Calculated properties

BaSrScGaO5 in #9 by DD-RSH-CAM with spin-orbit coupling => calculated energy by which the lowest direct gap exceeds the band gap with the DD-RSH-CAM functional 0.00 eV
HfTiSn2O6 in #146 by DD-RSH-CAM with spin-orbit coupling => calculated energy by which the lowest direct gap exceeds the band gap with the DD-RSH-CAM functional 0.56 eV
SnB4S7 in #31 by DD-RSH-CAM with spin-orbit coupling => calculated energy by which the lowest direct gap exceeds the band gap with the DD-RSH-CAM functional 0.18 eV
CdIn2SiP4 in #121 by DD-RSH-CAM with spin-orbit coupling => calculated energy by which the lowest direct gap exceeds the band gap with the DD-RSH-CAM functional 0.00 eV
CaMg2Se3 in #164 by DD-RSH-CAM with spin-orbit coupling => calculated energy by which the lowest direct gap exceeds the band gap with the DD-RSH-CAM functional 0.31 eV
Sb2S5 in #4 by DD-RSH-CAM with spin-orbit coupling => calculated energy by which the lowest direct gap exceeds the band gap with the DD-RSH-CAM functional 0.44 eV
Cs2Te2S in #9 by DD-RSH-CAM with spin-orbit coupling => calculated energy by which the lowest direct gap exceeds the band gap with the DD-RSH-CAM functional 0.04 eV
Sr3PbS4 in #139 by DD-RSH-CAM with spin-orbit coupling => calculated energy by which the lowest direct gap exceeds the band gap with the DD-RSH-CAM functional 0.00 eV
Cd2ZnSe2S in #36 by DD-RSH-CAM with spin-orbit coupling => calculated energy by which the lowest direct gap exceeds the band gap with the DD-RSH-CAM functional 0.00 eV
Tl5IBr8 in #82 by DD-RSH-CAM with spin-orbit coupling => calculated energy by which the lowest direct gap exceeds the band gap with the DD-RSH-CAM functional 0.00 eV
ordered Ge0.25Si0.75 in #115 by DD-RSH-CAM with spin-orbit coupling => calculated energy by which the lowest direct gap exceeds the band gap with the DD-RSH-CAM functional 0.25 eV
Mg5Al6O14 in #2 by DD-RSH-CAM => calculated energy by which the lowest direct gap exceeds the band gap with the DD-RSH-CAM functional 0.05 eV
wurtzite MgTe in #186 by DD-RSH-CAM with spin-orbit coupling => calculated energy by which the lowest direct gap exceeds the band gap with the DD-RSH-CAM functional 0.00 eV
CuBe2GaSe4 in I-4 by DD-RSH-CAM with spin-orbit coupling => calculated energy by which the lowest direct gap exceeds the band gap with the DD-RSH-CAM functional 0.00 eV
BeSeO4 in I-4 by DD-RSH-CAM with spin-orbit coupling => calculated energy by which the lowest direct gap exceeds the band gap with the DD-RSH-CAM functional 0.39 eV
AlBN2 in #122 by DD-RSH-CAM => calculated energy by which the lowest direct gap exceeds the band gap with the DD-RSH-CAM functional 0.00 eV
Rb2SnTe4 in P21/c by DD-RSH-CAM with spin-orbit coupling => calculated energy by which the lowest direct gap exceeds the band gap with the DD-RSH-CAM functional 0.07 eV
Be7SiN6 in R-3m by DD-RSH-CAM => calculated energy by which the lowest direct gap exceeds the band gap with the DD-RSH-CAM functional 0.00 eV
BaLa2ZnO5 in #140 by DD-RSH-CAM with spin-orbit coupling => calculated energy by which the lowest direct gap exceeds the band gap with the DD-RSH-CAM functional 0.26 eV
ordered MgTe0.5Se0.5 in #194 by DD-RSH-CAM with spin-orbit coupling => calculated energy by which the lowest direct gap exceeds the band gap with the DD-RSH-CAM functional 0.72 eV
ZnSiO3 in #4 by DD-RSH-CAM with spin-orbit coupling => calculated energy by which the lowest direct gap exceeds the band gap with the DD-RSH-CAM functional 0.05 eV
ZnBeS2 in #115 by DD-RSH-CAM with spin-orbit coupling => calculated energy by which the lowest direct gap exceeds the band gap with the DD-RSH-CAM functional 0.05 eV
BN in #44 by DD-RSH-CAM => calculated energy by which the lowest direct gap exceeds the band gap with the DD-RSH-CAM functional 0.01 eV
wurtzite ZnO in P63mc by DD-RSH-CAM with spin-orbit coupling => calculated energy by which the lowest direct gap exceeds the band gap with the DD-RSH-CAM functional 0.00 eV
K6SrI8 in #225 by DD-RSH-CAM with spin-orbit coupling => calculated energy by which the lowest direct gap exceeds the band gap with the DD-RSH-CAM functional 0.00 eV
LiVO3 in #14 by DD-RSH-CAM => calculated energy by which the lowest direct gap exceeds the band gap with the DD-RSH-CAM functional 0.00 eV
InS in #62 by DD-RSH-CAM with spin-orbit coupling => calculated energy by which the lowest direct gap exceeds the band gap with the DD-RSH-CAM functional 0.06 eV
GeOsSe in #31 by DD-RSH-CAM with spin-orbit coupling => calculated energy by which the lowest direct gap exceeds the band gap with the DD-RSH-CAM functional 0.30 eV
TiSiO4 in #36 by DD-RSH-CAM => calculated energy by which the lowest direct gap exceeds the band gap with the DD-RSH-CAM functional 0.20 eV
Mg2AlF7 in C2/m by DD-RSH-CAM => calculated energy by which the lowest direct gap exceeds the band gap with the DD-RSH-CAM functional 0.44 eV
ZnBe2O3 in #44 by DD-RSH-CAM with spin-orbit coupling => calculated energy by which the lowest direct gap exceeds the band gap with the DD-RSH-CAM functional 0.00 eV
Mg4Zr13O30 in #2 by DD-RSH-CAM with spin-orbit coupling => calculated energy by which the lowest direct gap exceeds the band gap with the DD-RSH-CAM functional 0.05 eV